Simulation summary

CdSiN2 [#156], in the unit cell of ZnSiN2 by PBE+D3(BJ) → computed VBM–CBM gap 0.29 eV
In2Al2PAs3 [Cm], -2.4% uniaxial strain along [010], other dimensions held by HSE06@PBE → computed VBM–CBM gap 1.60 eV